First-principles data

[transition-state theory with Eckart tunneling on ωB97M-V//ωB97X-D3(BJ)] vapor-phase ligand metathesis of TiHI3 with SiH4 giving TiH2I2 and SiH3I (remark: not checked against measurements): log10 of the reaction probability per collision (100 °C, high-pressure limit) = -15.6, log10 of the reaction probability per collision (200 °C, high-pressure limit) = -13.3, log10 of the reaction probability per collision (300 °C, high-pressure limit) = -11.8, log10 of the reaction probability per collision (400 °C, high-pressure limit) = -10.7
[r2SCAN with a full core hole] amorphous oxide with a metal composition of In:Ga:Zn = 3:2:1, O atom (neighbours In at 2.15 Å (which has 6 O), In at 2.19 Å (6 O), In at 2.24 Å (6 O), In at 2.56 Å (6 O)), defect-free, melt-quenched sample 3, broadened by 1 eV, energy scale aligned to the experimental peak of ZnO (remark: such values missed their lab check; a learned potential made the glass): onset of the O K-edge absorption (where the cross-section reaches 0.25 Mb) = 531.16 eV, centroid of the O K-edge absorption (over 528 to 548 eV) = 538.04 eV, peak energy of the O K-edge absorption (1st of 2 peaks) = 532.9 eV, peak energy of the O K-edge absorption (2nd of 2 peaks) = 537.9 eV